Calculated properties

SmNi2B2C (I4/mmm) | PBEsol | net magnetization 0.93 Bohr magnetons per atom
Hf2MnRh (P4/mmm), (1 1 0) surface, t_film = 4.5 Å | HSE06 | near-Fermi-level density of states (DOS, window half-width ≈ 0.2 eV) 0.563 states/eV per atom | spin polarization near EF -29.54 % | largest single-site spin moment (m_max) 3.563 Bohr magnetons